First-principles data

Calculations on YSnTe3 [C2/m] with r2SCAN+rVV10 yield a d<sub>NN</sub>(Te–Te) of 2.83 Å, a Sn–Te nearest-neighbor distance of 2.85 Å and an Y–Te nearest-neighbor distance of 3.07 Å.
With r²SCAN, we obtain for FeNi4Cu2 [C2/m] a plasma frequency ω<sub>p</sub> of 5.76 eV, an RMS Fermi velocity of 4.03 ×10⁵ m/s, a bulk resistivity × electron mean free path of 8.54 ×10⁻¹⁶ Ω m², an ω<sub>p</sub>,min of 5.61 eV, a maximum Drude plasma frequency of 5.95 eV and a ρλ product along the best axis of 7.61 ×10⁻¹⁶ Ω m².
With HSE06, we obtain for trigonal PdTlIO<sub>6</sub> [P312] a theoretical band gap E<sub>g</sub> of 2.24 eV.
Calculations on orthorhombic Ga<sub>4</sub>CuIrY<sub>2</sub> [Amm2] with r²SCAN yield an E<sub>f</sub> of -0.72 eV atom⁻¹.